According to r²SCAN+U, triclinic Rh₄NbV₃O₁₆ (P1) has a net spin moment of 0.00 μ_B/atom.

According to r²SCAN+rVV10, cubic RbRu(CN)₃ (Fm3̄m) has a net spin moment of 0.00 μ_B/atom.

According to r²SCAN, RbAsP2O7 (C2) has a net spin moment of 0.00 μ_B/atom.

According to r²SCAN, Fe6Ga2B (P-62m) has a net spin moment of 1.67 μ_B/atom.

At the r²SCAN level, tetragonal LiBe₂GaTe₄ (I4̄2m) shows a net spin moment of 0.00 μ_B/atom.

According to r²SCAN, orthorhombic TlGdTi₂O₆ (Pmn2₁) (remark: the magnetic order is undecided) has a net spin moment of 0.70 μ_B/atom.

At the r²SCAN level, monoclinic MnFeSi₂ (P2₁) shows a net spin moment of 0.77 μ_B/atom.

At the r²SCAN level, Cu2BeGeSe4 (I-4) shows a net spin moment of 0.00 μ_B/atom.

According to optB86b-vdW, orthorhombic AgBiO₂ (Pca2₁) has a net spin moment of 0.00 μ_B/atom.

According to r²SCAN, orthorhombic NaCu₃O₂ (Ibam) has a net spin moment of 0.00 μ_B/atom.

At the r²SCAN+U level, BiFeO3 (Cc) shows a net spin moment of 0.00 μ_B/atom. Experiment gives BiFeO3 (perovskite) a saturation moment per atom of 0.01 μB (in a saturating field, 5 K, weak ferromagnetism of canted antiferromagnet, epitaxial film, SQUID magnetometry).

According to r²SCAN+rVV10, Ta2NiSe6 (P-3m1) (remark: the magnetic order is undecided) has a net spin moment of 0.15 μ_B/atom.